Relaxed structures from a DFT study of these cases:
- an N vacancy with added F near the interface of pseudomorphic Al0.25Ga0.75N on GaN(0001)
- an N vacancy near the interface of pseudomorphic Al0.25Ga0.75N on GaN(0001)

They can include metastable forms and reference structures, such as a clean host or a free molecule. Learned potentials proposed many of the starting structures, and made any amorphous part.

A periodic cell (Al20FGa140N160, charge +1), relaxed in r2SCAN:
321
Lattice="12.7344 0 0 0 11.0283 0 0 0 25.7721" pbc="T T T"
N 0.007 1.845 0.726
N 3.189 1.842 0.672
N 6.373 1.842 0.71
N 9.554 1.842 0.67
N 1.596 4.598 0.718
N 4.783 4.597 0.713
N 7.96 4.599 0.718
N 11.151 4.6 0.724
N 0.005 7.357 0.674
N 3.189 7.357 0.715
N 6.372 7.356 0.668
N 9.554 7.358 0.719
N 1.598 10.112 0.719
N 4.778 10.112 0.715
N 7.965 10.114 0.71
N 11.146 10.11 0.724
Ga 1.603 0.925 1.35
Ga 4.776 0.925 1.344
Ga 7.968 0.926 1.346
Ga 11.141 0.926 1.348
Ga 3.189 3.674 1.346
Ga 9.555 3.674 1.346
Ga 1.592 6.44 1.347
Ga 4.785 6.439 1.344
Ga 7.956 6.44 1.348
Ga 11.152 6.442 1.35
Ga 6.372 9.188 1.343
Ga 0.007 3.682 1.363
Ga 6.37 3.678 1.356
Ga 0.006 9.187 1.35
Ga 3.188 9.193 1.358
Ga 9.552 9.194 1.359
N 1.595 0.921 3.299
N 4.775 0.922 3.295
N 7.961 0.921 3.296
N 11.141 0.922 3.298
N 0.001 3.678 3.308
N 3.185 3.675 3.297
N 6.368 3.676 3.303
N 9.551 3.675 3.297
N 1.591 6.436 3.297
N 4.778 6.435 3.295
N 7.957 6.436 3.298
N 11.145 6.437 3.3
N 0.001 9.19 3.3
N 3.184 9.191 3.304
N 6.368 9.19 3.294
N 9.55 9.192 3.305
Ga 0 1.838 3.937
Ga 3.185 1.839 3.939
Ga 6.367 1.838 3.936
Ga 9.55 1.839 3.94
Ga 1.594 4.597 3.937
Ga 4.775 4.596 3.935
Ga 7.96 4.596 3.935
Ga 11.142 4.597 3.937
Ga 0.001 7.353 3.941
Ga 3.184 7.352 3.935
Ga 6.367 7.354 3.938
Ga 9.55 7.353 3.937
Ga 1.592 10.111 3.937
Ga 4.777 10.111 3.934
Ga 7.958 10.111 3.936
Ga 11.143 10.111 3.937
N 3.18 1.837 5.89
N 6.364 1.836 5.888
N 9.547 1.837 5.891
N 12.73 1.837 5.889
N 1.589 4.594 5.889
N 4.772 4.594 5.887
N 7.956 4.594 5.888
N 11.138 4.594 5.889
N 3.18 7.35 5.887
N 6.364 7.351 5.889
N 9.548 7.351 5.889
N 12.731 7.351 5.891
N 1.588 10.108 5.889
N 4.773 10.108 5.888
N 7.955 10.109 5.889
N 11.139 10.109 5.889
Ga 1.587 0.918 6.524
Ga 4.772 0.918 6.523
Ga 7.955 0.918 6.525
Ga 11.139 0.918 6.525
Ga 3.18 3.675 6.523
Ga 6.364 3.675 6.524
Ga 9.547 3.675 6.525
Ga 12.73 3.675 6.525
Ga 1.588 6.432 6.524
Ga 4.771 6.432 6.522
Ga 7.955 6.431 6.522
Ga 11.139 6.431 6.525
Ga 3.179 9.188 6.522
Ga 6.364 9.189 6.523
Ga 9.547 9.189 6.525
Ga 12.73 9.189 6.524
N 1.582 0.915 8.477
N 4.767 0.916 8.478
N 7.951 0.915 8.48
N 11.134 0.916 8.479
N 3.175 3.673 8.476
N 6.36 3.672 8.481
N 9.544 3.672 8.479
N 12.726 3.673 8.481
N 1.584 6.43 8.478
N 4.767 6.429 8.475
N 7.953 6.428 8.476
N 11.136 6.428 8.479
N 3.174 9.186 8.477
N 6.36 9.186 8.478
N 9.543 9.186 8.482
N 12.726 9.187 8.478
Ga 3.173 1.835 9.106
Ga 6.359 1.833 9.112
Ga 9.543 1.834 9.112
Ga 12.725 1.833 9.113
Ga 1.585 4.593 9.111
Ga 4.766 4.592 9.108
Ga 7.954 4.591 9.111
Ga 11.134 4.591 9.114
Ga 3.176 7.347 9.11
Ga 6.36 7.345 9.106
Ga 9.544 7.345 9.11
Ga 12.727 7.349 9.11
Ga 1.582 10.106 9.11
Ga 4.767 10.105 9.106
Ga 7.95 10.106 9.112
Ga 11.137 10.107 9.111
N 3.167 1.834 11.06
N 6.354 1.83 11.072
N 9.538 1.832 11.069
N 12.719 1.83 11.071
N 1.582 4.592 11.068
N 4.761 4.591 11.064
N 7.954 4.59 11.069
N 11.129 4.589 11.073
N 3.172 7.343 11.067
N 6.357 7.34 11.06
N 9.541 7.34 11.067
N 12.723 7.348 11.065
N 1.577 10.105 11.068
N 4.763 10.102 11.062
N 7.946 10.103 11.072
N 11.136 10.108 11.069
Ga 1.577 0.914 11.7
Ga 4.754 0.911 11.689
Ga 7.948 0.913 11.702
Ga 11.128 0.915 11.707
Ga 3.171 3.67 11.698
Ga 6.356 3.676 11.683
Ga 9.54 3.668 11.708
Ga 12.724 3.671 11.693
Ga 1.579 6.429 11.702
Ga 4.764 6.427 11.699
Ga 7.948 6.426 11.702
Ga 11.135 6.427 11.704
Ga 3.169 9.183 11.688
Ga 6.349 9.176 11.688
Ga 9.546 9.18 11.681
Ga 12.723 9.184 11.703
N 4.713 0.924 13.65
N 6.354 3.68 13.633
N 12.723 3.67 13.643
N 6.34 9.133 13.648
N 3.165 9.182 13.638
N 9.55 9.173 13.629
N 1.599 0.93 13.663
N 7.967 0.923 13.678
N 11.091 0.932 13.676
N 3.169 3.635 13.661
N 9.539 3.63 13.678
N 1.548 6.445 13.664
N 4.79 6.44 13.662
N 7.918 6.439 13.668
N 11.165 6.443 13.668
N 12.719 9.15 13.667
Ga 6.323 1.842 14.233
Ga 7.943 10.066 14.223
Al 3.157 1.834 14.253
Al 9.532 1.83 14.273
Ga 12.716 1.835 14.278
Ga 1.58 4.591 14.276
Ga 4.759 4.588 14.274
Ga 7.948 4.585 14.284
Ga 11.136 4.589 14.278
Ga 3.17 7.345 14.274
Al 6.351 7.333 14.257
Ga 9.542 7.339 14.275
Al 12.725 7.349 14.263
Ga 1.577 10.104 14.274
Ga 4.756 10.098 14.264
Ga 11.13 10.103 14.278
N 3.146 1.838 16.147
N 9.494 1.813 16.197
N 6.302 1.875 16.191
N 12.705 1.875 16.242
N 1.552 4.577 16.237
N 4.794 4.565 16.237
N 11.17 4.574 16.239
N 6.353 7.324 16.155
N 3.174 7.381 16.234
N 9.543 7.375 16.24
N 12.729 7.356 16.16
N 7.968 10.018 16.177
N 1.608 10.089 16.235
N 4.728 10.079 16.228
N 11.095 10.092 16.246
N 7.923 4.56 16.254
Ga 7.856 0.842 16.631
Ga 1.572 0.918 16.828
Ga 4.713 0.911 16.815
Ga 11.114 0.92 16.843
Ga 3.169 3.664 16.834
Al 6.353 3.663 16.828
Al 12.731 3.678 16.838
Ga 1.577 6.436 16.838
Ga 4.764 6.421 16.833
Ga 7.945 6.425 16.84
Ga 11.149 6.44 16.831
Ga 6.338 9.148 16.815
Al 3.165 9.18 16.83
Al 9.54 9.177 16.823
Ga 12.723 9.185 16.84
Ga 9.555 3.673 16.855
N 7.424 0.583 18.608
N 6.37 3.649 18.732
N 0.023 3.693 18.739
N 3.163 9.176 18.725
N 9.553 9.2 18.726
N 1.613 0.931 18.788
N 4.608 0.906 18.774
N 11.168 0.954 18.813
F 8.432 1.769 18.819
N 3.183 3.636 18.798
N 9.667 3.785 18.825
N 4.798 6.437 18.795
N 1.558 6.461 18.8
N 7.925 6.451 18.803
N 11.204 6.52 18.79
N 6.321 9.115 18.782
N 12.731 9.178 18.801
Al 3.126 1.844 19.409
Ga 0.069 1.861 19.418
Ga 6.122 1.857 19.432
Ga 1.606 4.611 19.413
Ga 4.776 4.592 19.405
Ga 7.971 4.591 19.418
Ga 11.241 4.711 19.427
Al 6.349 7.32 19.405
Al 0.022 7.391 19.41
Ga 3.181 7.354 19.408
Ga 9.561 7.354 19.408
Ga 1.595 10.109 19.409
Ga 4.73 10.088 19.404
Ga 11.142 10.117 19.425
Ga 7.941 9.936 19.456
Al 9.97 2.108 19.576
N 3.188 1.845 21.297
N 6.367 1.874 21.348
N 0.014 7.368 21.298
N 6.373 7.357 21.292
N 0.016 1.89 21.375
N 9.609 1.872 21.352
N 1.574 4.586 21.369
N 4.819 4.577 21.361
N 7.939 4.579 21.371
N 11.204 4.602 21.382
N 3.192 7.394 21.365
N 9.56 7.399 21.365
N 1.633 10.1 21.367
N 4.746 10.092 21.36
N 8.005 10.091 21.372
N 11.118 10.101 21.377
Ga 1.612 0.926 21.991
Ga 4.762 0.917 21.989
Ga 7.982 0.936 21.954
Ga 11.18 0.914 22.027
Al 0.021 3.691 21.992
Ga 3.193 3.675 21.981
Al 6.376 3.683 21.975
Ga 9.57 3.721 22.021
Ga 1.595 6.446 21.981
Ga 4.786 6.439 21.977
Ga 7.958 6.447 21.978
Ga 11.167 6.463 21.992
Ga 0.015 9.191 21.985
Al 3.187 9.191 21.978
Ga 6.36 9.182 21.986
Al 9.568 9.192 21.992
N 1.636 0.944 23.937
N 4.748 0.943 23.931
N 8.006 0.949 23.907
N 3.192 3.64 23.931
N 0.01 3.682 23.878
N 6.377 3.679 23.862
N 1.564 6.459 23.932
N 4.818 6.457 23.928
N 7.931 6.46 23.928
N 11.185 6.465 23.939
N 0.008 9.157 23.935
N 3.19 9.195 23.866
N 6.373 9.156 23.93
N 9.56 9.197 23.874
N 11.124 0.942 23.957
N 9.562 3.652 23.952
Ga 6.377 1.847 24.536
Ga 1.599 4.601 24.544
Ga 4.788 4.597 24.539
Ga 7.957 4.603 24.547
Ga 3.191 7.361 24.54
Al 6.373 7.356 24.548
Ga 9.556 7.362 24.547
Ga 1.605 10.111 24.545
Ga 4.775 10.11 24.543
Ga 7.97 10.116 24.536
Al 3.192 1.845 24.552
Al 9.559 1.846 24.55
Ga 0.016 1.852 24.557
Ga 11.163 4.606 24.554
Al 0.01 7.36 24.554
Ga 11.149 10.106 24.555

A periodic cell (Al20FGa140N160, charge +1), relaxed in r2SCAN:
321
Lattice="12.7344 0 0 0 11.0283 0 0 0 25.7721" pbc="T T T"
N 3.181 1.837 0.676
N 6.365 1.839 0.716
N 9.549 1.838 0.67
N 12.732 1.839 0.719
N 1.588 4.596 0.723
N 4.775 4.594 0.719
N 7.955 4.594 0.716
N 11.143 4.594 0.718
N -0.001 7.353 0.675
N 3.181 7.355 0.721
N 6.366 7.352 0.677
N 9.549 7.354 0.721
N 1.591 10.109 0.718
N 4.771 10.108 0.72
N 7.959 10.108 0.716
N 11.139 10.109 0.718
Ga 1.596 0.921 1.341
Ga 4.77 0.922 1.339
Ga 7.963 0.922 1.336
Ga 11.136 0.922 1.339
Ga 3.183 3.67 1.34
Ga 6.367 3.675 1.349
Ga 9.55 3.67 1.337
Ga 1.586 6.437 1.342
Ga 4.779 6.436 1.34
Ga 7.953 6.434 1.34
Ga 11.148 6.436 1.339
Ga -0.001 9.185 1.34
Ga 6.367 9.184 1.339
Ga 9.55 9.19 1.35
Ga 12.733 3.676 1.351
Ga 3.182 9.191 1.353
N 1.592 0.919 3.297
N 4.772 0.919 3.296
N 7.959 0.919 3.294
N 11.139 0.919 3.295
N 3.182 3.673 3.296
N 6.366 3.675 3.302
N 9.549 3.673 3.294
N 12.733 3.675 3.303
N 1.588 6.434 3.298
N 4.775 6.433 3.296
N 7.956 6.433 3.296
N 11.143 6.433 3.296
N 3.182 9.189 3.304
N 6.365 9.187 3.296
N 9.549 9.19 3.302
N 12.733 9.187 3.296
Ga 3.182 1.836 3.935
Ga 6.365 1.835 3.93
Ga 9.549 1.837 3.933
Ga 12.732 1.836 3.931
Ga 1.591 4.594 3.932
Ga 4.773 4.594 3.931
Ga 7.958 4.593 3.93
Ga 11.14 4.594 3.93
Ga 3.181 7.35 3.933
Ga 9.549 7.349 3.93
Ga 6.365 7.35 3.934
Ga 12.732 7.351 3.936
Ga 1.589 10.108 3.933
Ga 4.774 10.108 3.932
Ga 7.956 10.108 3.93
Ga 11.141 10.108 3.931
N 0.001 1.836 5.885
N 3.184 1.836 5.887
N 6.368 1.836 5.885
N 9.552 1.836 5.886
N 1.593 4.594 5.886
N 4.776 4.593 5.885
N 7.96 4.593 5.885
N 11.143 4.594 5.885
N 3.184 7.35 5.886
N 6.368 7.35 5.887
N 9.552 7.35 5.884
N 0.001 7.35 5.888
N 1.592 10.107 5.886
N 4.776 10.107 5.886
N 7.959 10.107 5.883
N 11.144 10.107 5.885
Ga 1.593 0.916 6.523
Ga 4.777 0.916 6.523
Ga 7.96 0.916 6.521
Ga 11.145 0.917 6.522
Ga 0.003 3.674 6.523
Ga 3.185 3.675 6.523
Ga 6.369 3.674 6.522
Ga 9.553 3.674 6.521
Ga 1.594 6.43 6.525
Ga 4.777 6.43 6.523
Ga 7.961 6.431 6.522
Ga 11.145 6.431 6.523
Ga 0.002 9.188 6.524
Ga 3.185 9.187 6.524
Ga 6.369 9.188 6.521
Ga 9.553 9.188 6.521
N 1.592 0.914 8.474
N 4.775 0.915 8.474
N 7.96 0.915 8.472
N 11.145 0.916 8.473
N 0.003 3.674 8.476
N 3.184 3.674 8.474
N 6.368 3.673 8.475
N 9.553 3.674 8.472
N 1.593 6.429 8.477
N 4.775 6.43 8.474
N 7.96 6.432 8.473
N 11.145 6.431 8.473
N 0.002 9.187 8.475
N 3.183 9.185 8.477
N 6.367 9.187 8.472
N 9.552 9.188 8.473
Ga 0.002 1.834 9.113
Ga 3.182 1.836 9.111
Ga 6.367 1.832 9.112
Ga 9.552 1.834 9.109
Ga 1.594 4.592 9.119
Ga 4.774 4.592 9.115
Ga 7.961 4.593 9.112
Ga 11.144 4.593 9.114
Ga 0.001 7.348 9.116
Ga 3.184 7.346 9.119
Ga 6.366 7.349 9.111
Ga 9.553 7.349 9.112
Ga 1.591 10.106 9.117
Ga 4.776 10.104 9.113
Ga 7.958 10.105 9.113
Ga 11.145 10.105 9.113
N 0.006 1.834 11.062
N 3.182 1.838 11.058
N 6.367 1.83 11.06
N 9.555 1.834 11.055
N 1.599 4.593 11.071
N 4.775 4.593 11.065
N 7.965 4.596 11.061
N 11.147 4.595 11.064
N 0.005 7.348 11.064
N 3.187 7.343 11.071
N 9.558 7.349 11.061
N 6.365 7.351 11.058
N 1.592 10.106 11.069
N 4.777 10.102 11.062
N 7.959 10.104 11.062
N 11.149 10.104 11.062
Ga 1.597 0.916 11.713
Ga 4.77 0.911 11.699
Ga 7.965 0.914 11.703
Ga 11.15 0.914 11.701
Ga 0.006 3.672 11.703
Ga 3.191 3.671 11.718
Ga 6.372 3.672 11.693
Ga 9.558 3.671 11.703
Ga 1.595 6.429 11.717
Ga 4.782 6.427 11.718
Ga 7.962 6.439 11.699
Ga 11.149 6.431 11.713
Ga 0.004 9.184 11.714
Ga 3.187 9.183 11.704
Ga 6.369 9.185 11.711
Ga 9.556 9.188 11.699
N 4.725 0.921 13.641
N 11.127 0.927 13.645
N 0.006 3.673 13.645
N 6.374 3.671 13.628
N 7.931 6.472 13.643
N 3.182 9.178 13.646
N 9.554 9.193 13.641
N 1.622 0.931 13.666
N 7.992 0.931 13.65
N 3.192 3.636 13.673
N 9.557 3.639 13.651
N 1.564 6.444 13.671
N 4.81 6.441 13.673
N 11.176 6.449 13.667
N 0.002 9.148 13.669
N 6.365 9.155 13.665
Ga 0.001 1.834 14.289
Al 3.182 1.832 14.276
Ga 6.35 1.821 14.26
Al 9.564 1.828 14.255
Ga 1.599 4.588 14.296
Ga 4.795 4.58 14.311
Ga 7.964 4.612 14.26
Ga 11.144 4.59 14.291
Al 0.003 7.346 14.28
Ga 3.187 7.341 14.297
Al 6.367 7.352 14.277
Ga 9.553 7.354 14.289
Ga 1.593 10.103 14.291
Ga 4.771 10.103 14.289
Ga 7.959 10.109 14.29
Ga 11.146 10.108 14.289
N 9.61 1.804 16.117
N 3.166 1.834 16.169
N 6.282 1.807 16.168
N 0.011 1.873 16.243
N 1.576 4.572 16.249
N 11.194 4.583 16.241
N 7.945 4.681 16.168
N 0.009 7.348 16.172
N 3.188 7.372 16.25
N 6.359 7.364 16.169
N 9.569 7.404 16.241
N 1.624 10.086 16.245
N 4.729 10.069 16.241
N 7.99 10.076 16.241
N 11.124 10.085 16.243
N 4.84 4.555 16.262
Ga 4.746 0.902 16.839
Ga 7.962 0.923 16.847
Ga 11.151 0.918 16.843
Ga 9.555 3.671 16.85
Ga 7.961 6.467 16.841
Al 3.181 9.174 16.85
Ga 1.597 0.918 16.855
Al 6.448 3.628 16.891
Al 0.012 3.675 16.851
Ga 3.208 3.664 16.859
Ga 1.592 6.428 16.857
Ga 4.794 6.415 16.859
Ga 11.156 6.435 16.855
Ga 0.005 9.177 16.854
Ga 6.364 9.186 16.856
Al 9.559 9.195 16.851
F 7.91 2.787 17.568
N 0.008 3.681 18.743
N 3.174 9.197 18.742
N 9.553 9.176 18.745
N 1.618 0.942 18.812
N 4.733 0.936 18.806
N 11.106 0.94 18.805
N 3.162 3.64 18.817
N 6.265 3.733 18.836
N 1.555 6.457 18.815
N 4.786 6.465 18.818
N 7.923 6.455 18.807
N 11.188 6.467 18.812
N 6.353 9.136 18.814
N 12.733 9.161 18.811
N 7.984 0.847 18.868
N 9.627 3.689 18.87
Al 3.179 1.841 19.415
Ga 6.362 1.848 19.421
Al 9.537 1.844 19.408
Ga 12.725 1.85 19.414
Ga 1.58 4.595 19.42
Ga 7.945 4.586 19.421
Ga 11.18 4.617 19.444
Al 6.356 7.34 19.416
Ga 9.551 7.348 19.415
Al 0.001 7.364 19.417
Ga 3.173 7.371 19.419
Ga 1.592 10.114 19.415
Ga 4.766 10.107 19.414
Ga 7.956 10.061 19.441
Ga 11.128 10.11 19.413
Ga 4.724 4.619 19.46
N 3.179 1.841 21.309
N 9.546 1.84 21.309
N 6.36 7.348 21.31
N -0.001 7.359 21.309
N 6.359 1.874 21.388
N 12.73 1.88 21.376
N 1.554 4.581 21.381
N 4.781 4.59 21.415
N 7.922 4.581 21.388
N 11.187 4.589 21.403
N 3.176 7.397 21.38
N 9.55 7.387 21.378
N 1.62 10.096 21.375
N 4.738 10.091 21.376
N 7.986 10.072 21.401
N 11.105 10.092 21.375
Ga 1.593 0.926 21.976
Ga 4.764 0.923 21.98
Ga 7.962 0.917 21.97
Ga 11.132 0.925 21.975
Al 0.002 3.678 21.989
Ga 3.171 3.669 21.993
Al 6.357 3.681 21.974
Ga 9.553 3.673 21.971
Ga 1.582 6.44 21.981
Ga 4.772 6.446 21.992
Ga 7.95 6.438 21.98
Ga 11.151 6.444 21.987
Al 3.178 9.195 21.979
Ga 6.359 9.177 21.985
Al 9.552 9.185 21.985
Ga 12.732 9.189 21.977
N 1.622 0.94 23.936
N 4.734 0.939 23.939
N 7.99 0.938 23.935
N 11.105 0.939 23.935
N 3.175 3.635 23.949
N 9.548 3.637 23.935
N 6.361 3.677 23.875
N 12.733 3.675 23.882
N 1.553 6.455 23.94
N 4.804 6.459 23.948
N 7.92 6.456 23.941
N 11.175 6.457 23.945
N 6.36 9.149 23.943
N 3.178 9.192 23.875
N 9.55 9.189 23.879
N 12.731 9.152 23.936
Al 3.178 1.837 24.548
Ga 6.363 1.842 24.53
Al 9.546 1.839 24.54
Ga 12.73 1.841 24.536
Ga 1.583 4.595 24.542
Ga 4.774 4.593 24.534
Ga 7.951 4.592 24.531
Ga 11.142 4.594 24.533
Ga 3.177 7.359 24.539
Al 6.363 7.352 24.55
Ga 9.546 7.356 24.539
Al 12.732 7.355 24.547
Ga 1.591 10.109 24.535
Ga 4.766 10.108 24.537
Ga 7.958 10.107 24.532
Ga 11.136 10.108 24.535

A periodic cell (Al20FGa140N160, charge +4, net moment 1 μB), relaxed in r2SCAN:
321
Lattice="12.7344 0 0 0 11.0283 0 0 0 25.7721" pbc="T T T"
N 3.182 1.836 0.682
N 6.369 1.837 0.722
N 9.547 1.834 0.673
N 12.732 1.837 0.722
N 1.589 4.591 0.721
N 4.776 4.591 0.727
N 7.957 4.592 0.727
N 11.143 4.591 0.722
N -0.001 7.35 0.678
N 3.183 7.351 0.726
N 6.367 7.351 0.681
N 9.55 7.353 0.725
N 1.592 10.107 0.724
N 4.774 10.106 0.727
N 7.96 10.108 0.721
N 11.139 10.106 0.722
Ga 11.136 0.92 1.349
Ga 1.596 0.92 1.351
Ga 4.77 0.921 1.353
Ga 7.965 0.92 1.355
Ga 0 3.674 1.361
Ga 3.182 3.668 1.353
Ga 6.367 3.674 1.365
Ga 9.552 3.666 1.35
Ga 1.586 6.433 1.35
Ga 4.78 6.434 1.353
Ga 7.954 6.435 1.354
Ga 11.149 6.434 1.35
Ga -0.001 9.181 1.35
Ga 3.182 9.188 1.364
Ga 6.368 9.182 1.354
Ga 9.551 9.189 1.363
N 1.593 0.919 3.301
N 4.774 0.919 3.303
N 7.96 0.918 3.304
N 11.139 0.919 3.3
N 0 3.675 3.307
N 3.183 3.673 3.303
N 6.367 3.674 3.31
N 9.55 3.671 3.301
N 1.59 6.433 3.3
N 4.778 6.433 3.303
N 7.957 6.433 3.304
N 11.143 6.432 3.301
N -0.001 9.187 3.301
N 3.184 9.19 3.309
N 6.368 9.188 3.304
N 9.549 9.19 3.309
Ga 3.181 1.838 3.943
Ga 6.365 1.836 3.943
Ga 9.548 1.837 3.945
Ga 12.732 1.836 3.938
Ga 1.59 4.595 3.939
Ga 4.772 4.595 3.941
Ga 7.958 4.594 3.94
Ga 11.139 4.594 3.938
Ga 3.181 7.35 3.939
Ga 6.365 7.352 3.944
Ga 9.549 7.35 3.94
Ga 12.732 7.351 3.94
Ga 1.589 10.109 3.938
Ga 4.774 10.109 3.941
Ga 7.956 10.109 3.943
Ga 11.141 10.109 3.94
N 0.004 1.837 5.889
N 3.187 1.837 5.893
N 6.371 1.837 5.895
N 9.553 1.837 5.895
N 1.596 4.594 5.89
N 4.779 4.594 5.892
N 7.962 4.593 5.891
N 11.145 4.592 5.889
N 0.005 7.35 5.889
N 3.187 7.351 5.889
N 6.37 7.353 5.894
N 9.555 7.351 5.892
N 1.596 10.109 5.888
N 4.78 10.109 5.894
N 7.963 10.109 5.896
N 11.146 10.108 5.892
Ga 1.597 0.918 6.525
Ga 4.78 0.919 6.527
Ga 7.964 0.918 6.532
Ga 11.149 0.919 6.524
Ga 0.007 3.674 6.526
Ga 3.189 3.676 6.527
Ga 6.373 3.676 6.529
Ga 9.557 3.676 6.527
Ga 1.599 6.431 6.526
Ga 4.78 6.432 6.526
Ga 7.965 6.43 6.523
Ga 11.151 6.43 6.522
Ga 0.009 9.188 6.521
Ga 3.189 9.188 6.525
Ga 6.374 9.19 6.53
Ga 9.557 9.189 6.528
N 1.597 0.919 8.477
N 4.779 0.921 8.481
N 7.963 0.919 8.49
N 11.148 0.923 8.476
N 0.006 3.675 8.479
N 3.188 3.677 8.479
N 6.371 3.677 8.486
N 9.555 3.677 8.481
N 1.599 6.432 8.477
N 4.779 6.433 8.478
N 7.962 6.43 8.474
N 11.152 6.429 8.473
N 0.011 9.188 8.472
N 3.189 9.189 8.479
N 6.374 9.191 8.487
N 9.557 9.189 8.488
Ga 0.006 1.838 9.109
Ga 3.184 1.84 9.107
Ga 6.366 1.84 9.11
Ga 9.559 1.841 9.106
Ga 1.597 4.596 9.11
Ga 4.774 4.598 9.111
Ga 7.964 4.596 9.11
Ga 11.149 4.594 9.108
Ga 6.371 7.347 9.103
Ga 9.557 7.339 9.095
Ga 0.007 7.351 9.104
Ga 3.187 7.351 9.11
Ga 1.597 10.11 9.107
Ga 4.776 10.112 9.104
Ga 7.964 10.11 9.113
Ga 11.159 10.113 9.094
N 11.173 10.116 11.049
N 0.007 1.835 11.068
N 3.186 1.841 11.064
N 6.366 1.843 11.078
N 9.561 1.843 11.071
N 1.6 4.596 11.068
N 4.774 4.602 11.071
N 7.968 4.6 11.072
N 11.151 4.591 11.067
N 6.374 7.347 11.062
N 9.563 7.327 11.051
N 0.011 7.35 11.058
N 3.191 7.351 11.069
N 1.601 10.113 11.065
N 4.778 10.115 11.065
N 7.97 10.11 11.096
Ga 9.602 9.165 11.62
Ga 1.598 0.919 11.695
Ga 4.767 0.921 11.688
Ga 7.966 0.944 11.668
Ga 11.155 0.918 11.689
Ga 0.011 3.673 11.685
Ga 3.186 3.677 11.697
Ga 6.368 3.693 11.678
Ga 9.56 3.685 11.694
Ga 1.6 6.432 11.697
Ga 4.779 6.438 11.7
Ga 7.965 6.436 11.696
Ga 11.164 6.426 11.688
Ga 0.02 9.184 11.688
Ga 3.185 9.188 11.683
Ga 6.352 9.178 11.662
N 0.01 3.669 13.639
N 6.367 3.699 13.638
N 3.193 9.193 13.637
N 9.624 9.151 13.569
N 1.624 0.937 13.663
N 4.735 0.938 13.667
N 7.987 0.949 13.694
N 11.117 0.93 13.667
N 3.188 3.644 13.665
N 9.554 3.648 13.669
N 1.575 6.448 13.663
N 11.197 6.439 13.656
N 4.816 6.467 13.672
N 7.935 6.462 13.675
N 0.023 9.148 13.655
N 6.366 9.16 13.656
Ga 8.014 10.072 13.965
Ga 6.326 1.869 14.214
Al 9.578 1.851 14.228
Ga 9.581 7.326 14.25
Ga 11.18 10.101 14.248
Ga 0.01 1.838 14.268
Al 3.171 1.848 14.258
Ga 1.596 4.597 14.271
Ga 4.764 4.613 14.262
Ga 7.963 4.606 14.269
Ga 11.163 4.59 14.258
Al 0.019 7.348 14.254
Ga 3.185 7.358 14.27
Al 6.374 7.361 14.264
Ga 1.602 10.112 14.262
Ga 4.768 10.115 14.26
N 8.375 9.85 15.946
N 3.162 1.852 16.163
N 9.574 1.869 16.168
N 12.725 1.867 16.236
N 6.258 1.988 16.227
N 1.556 4.577 16.237
N 4.772 4.616 16.231
N 7.922 4.592 16.247
N 11.199 4.555 16.226
N 0.019 7.348 16.159
N 9.608 7.303 16.227
N 3.175 7.405 16.24
N 6.367 7.38 16.182
N 1.619 10.107 16.227
N 4.667 10.115 16.237
N 11.188 10.085 16.226
Ga 7.899 1.281 16.655
N 7.554 10.428 16.731
Ga 1.584 0.924 16.835
Ga 4.714 0.938 16.836
Ga 11.162 0.902 16.843
Al 0.013 3.661 16.837
Ga 3.166 3.679 16.839
Ga 9.575 3.738 16.841
Al 6.32 3.775 16.834
Ga 1.593 6.427 16.843
Ga 4.744 6.442 16.84
Ga 11.212 6.384 16.836
Ga 0.058 9.169 16.844
Al 3.126 9.195 16.843
Ga 7.964 6.454 16.851
Al 9.817 9.023 16.856
Ga 6.082 9.093 16.966
N 0 3.667 18.732
N 6.357 3.706 18.732
N 3.171 9.195 18.739
N 9.569 9.165 18.709
N 1.61 0.926 18.796
N 4.728 0.929 18.801
N 11.1 0.929 18.797
F 8.119 1.142 18.836
N 3.176 3.63 18.802
N 9.555 3.662 18.797
N 1.557 6.449 18.802
N 11.193 6.444 18.796
N 4.782 6.451 18.8
N 7.919 6.457 18.812
N 12.728 9.148 18.803
N 6.291 9.1 18.877
Ga 0.015 1.846 19.421
Al 3.129 1.841 19.419
Ga 1.579 4.595 19.421
Ga 4.726 4.625 19.432
Ga 7.958 4.601 19.437
Ga 11.179 4.603 19.429
Ga 9.578 7.292 19.436
Al 0.01 7.351 19.422
Ga 3.161 7.364 19.429
Ga 1.583 10.103 19.43
Ga 11.158 10.107 19.441
Al 9.698 1.939 19.468
Ga 6.086 2.019 19.527
Al 6.33 7.279 19.459
Ga 7.957 9.765 19.483
Ga 4.711 10.108 19.482
N 3.179 1.834 21.298
N 9.547 1.839 21.298
N 6.362 7.339 21.325
N 12.731 7.35 21.302
N 7.988 10.081 21.344
N 6.356 1.88 21.381
N 12.727 1.872 21.367
N 1.555 4.572 21.37
N 4.803 4.572 21.374
N 7.924 4.574 21.376
N 11.172 4.573 21.372
N 3.179 7.389 21.376
N 9.549 7.387 21.371
N 1.617 10.089 21.376
N 4.728 10.093 21.404
N 11.105 10.088 21.373
Ga 1.589 0.918 21.996
Ga 4.736 0.915 22.028
Ga 7.968 0.923 21.978
Ga 11.145 0.915 22.003
Al -0.001 3.673 21.991
Ga 3.171 3.666 21.995
Al 6.364 3.701 22.016
Ga 9.55 3.681 22.007
Ga 1.579 6.431 21.992
Ga 4.764 6.433 22.009
Ga 7.953 6.434 22.008
Ga 11.157 6.433 21.998
Ga 0.001 9.174 21.996
Al 3.163 9.181 22.007
Ga 6.338 9.166 22.014
Al 9.568 9.179 22.003
N 1.623 0.938 23.938
N 7.988 0.933 23.913
N 11.103 0.936 23.937
N 3.18 3.633 23.938
N 9.546 3.633 23.94
N 6.365 3.675 23.884
N 12.73 3.673 23.873
N 4.805 6.45 23.947
N 1.553 6.45 23.937
N 7.923 6.45 23.945
N 11.173 6.451 23.939
N 6.364 9.149 23.942
N 12.729 9.148 23.938
N 3.177 9.187 23.885
N 9.544 9.189 23.874
N 4.736 0.939 23.952
Ga 1.583 4.591 24.549
Al 3.175 1.839 24.565
Ga 6.366 1.841 24.555
Al 9.547 1.834 24.555
Ga 12.732 1.843 24.551
Ga 4.771 4.59 24.558
Ga 7.954 4.591 24.56
Ga 11.147 4.59 24.552
Al 6.364 7.346 24.564
Al 12.732 7.349 24.558
Ga 3.176 7.353 24.556
Ga 9.55 7.353 24.555
Ga 1.589 10.106 24.553
Ga 4.763 10.102 24.56
Ga 7.96 10.105 24.554
Ga 11.137 10.104 24.553
